Calculated properties

compound; symmetry; theory; remark; E_mix (ref. BaMo3Se3 and BaW3Se3, both P63/m) [meV/atom]
BaMoW2Se3; P2_1/m, No. 11; vdW-DF-cx; doubtful: it includes the strain energy of another functional's geometry; -1.270